Simulation summary

Compound & Space group & Theory & min. optical phonon freq. at Γ (imag. as negative) [cm-1] \\
\hline
LaYIrGa & Amm2 & PET-OMat-S (machine-learned potential) & 50.40 \\